First-principles data

hexagonal InS in P6₃/mmc, 2D slab, 3 layers by optB86b-vdW -> electron affinity 5.0 eV
trigonal Si₆CN₇ in P3̄, far pair by PBEsol+D3 (remark: doubtful: the moment doesn't fit the electron count, so bands are partly filled on this k-mesh) -> net spin moment of the cell 1.389 μB, largest spin moment on one atom 0.463 μB
cubic Ag₂Cu₃Se₄ in P4̄3m, neutral Cu-on-Ag antisite (site 2 of 2), 36-atom cell by PBEsol -> density of states within about 0.4 eV of the Fermi level 0.636 states/eV per atom
trigonal CoPtNi in P3m1 by WC -> density of states within about 0.4 eV of the Fermi level 1.168 states/eV per atom, spin polarisation near the Fermi level -64.91 %, largest spin moment on one atom 1.804 μB